r2SCAN gives an O atom (bonded to 1 In, 1 Ga and 1 Zn at 1.86 to 2.09 Å) in amorphous InGaZnO4 of low density (4.75 g/cm³) (defect-free, quenched sample 5) (remark: such values missed their lab check; a learned potential made the glass) an oxygen-17 quadrupolar coupling C_Q of 5.48 MHz and a quadrupolar asymmetry parameter η_Q of 0.09.